First-principles data

Calculations on Hf2TaIr (P4/mmm) with r²SCAN yield an absolute value of eQV_zz/h at the tantalum nucleus of 1936 MHz and a maximum tantalum nuclear quadrupole resonance (NQR) frequency of 415 MHz.
With r²SCAN+U, we obtain for monoclinic Li₄BiCoO₆ (C2) an absolute value of eQV_zz/h at the cobalt nucleus of 1.86 MHz and a maximum cobalt nuclear quadrupole resonance (NQR) frequency of 0.384 MHz.
With r²SCAN+U, we obtain for monoclinic ScVSbO₆ (C2/c) an absolute value of eQV_zz/h at the vanadium nucleus of 9.26 MHz, a maximum vanadium nuclear quadrupole resonance (NQR) frequency of 1.98 MHz, an antimony electric field gradient (V_zz) of -7.32 ×10²¹ V/m², a quadrupole asymmetry parameter for antimony of 0.71, an absolute value of eQV_zz/h at the antimony nucleus of 96.2 MHz and a maximum antimony nuclear quadrupole resonance (NQR) frequency of 26.7 MHz.
Calculations on tetragonal Ca₂MgIr₃Ge₄ (P-4m2) with r²SCAN yield an absolute value of eQV_zz/h at the magnesium nucleus of 4.97 MHz and a maximum magnesium nuclear quadrupole resonance (NQR) frequency of 1.49 MHz.
With r²SCAN+U, we obtain for monoclinic Sr₂TiMoO₆ (P2₁/c) an absolute value of eQV_zz/h at the titanium nucleus of 18.8 MHz, a maximum titanium nuclear quadrupole resonance (NQR) frequency of 3.99 MHz, a molybdenum electric field gradient (V_zz) of -10.3 ×10²¹ V/m², a quadrupole asymmetry parameter for molybdenum of 0.08, an absolute value of eQV_zz/h at the molybdenum nucleus of 5.47 MHz and a maximum molybdenum nuclear quadrupole resonance (NQR) frequency of 1.64 MHz.
Calculations on monoclinic ThVO₄Br (C2/m) with r²SCAN yield an absolute value of eQV_zz/h at the vanadium nucleus of 6.72 MHz, a maximum vanadium nuclear quadrupole resonance (NQR) frequency of 1.44 MHz, a bromine electric field gradient (V_zz) of 9.88 ×10²¹ V/m², a quadrupole asymmetry parameter for bromine of 0.43, an absolute value of eQV_zz/h at the bromine nucleus of 73.8 MHz and a maximum bromine nuclear quadrupole resonance (NQR) frequency of 38.0 MHz.
With r²SCAN, we obtain for hexagonal ScCuZn (P-6m2) an absolute value of eQV_zz/h at the copper nucleus of 35.5 MHz, a maximum copper nuclear quadrupole resonance (NQR) frequency of 17.7 MHz, a zinc electric field gradient (V_zz) of 9.98 ×10²¹ V/m², a quadrupole asymmetry parameter for zinc of 0.00, an absolute value of eQV_zz/h at the zinc nucleus of 29.5 MHz and a maximum zinc nuclear quadrupole resonance (NQR) frequency of 8.84 MHz.
Calculations on CaTi2O2(PO4)2 (Fdd2) with r²SCAN yield an absolute value of eQV_zz/h at the titanium nucleus of 84.6 MHz, a maximum titanium nuclear quadrupole resonance (NQR) frequency of 18.0 MHz, a phosphorus electric field gradient (V_zz) of 1.20 ×10²¹ V/m² and a quadrupole asymmetry parameter for phosphorus of 0.20.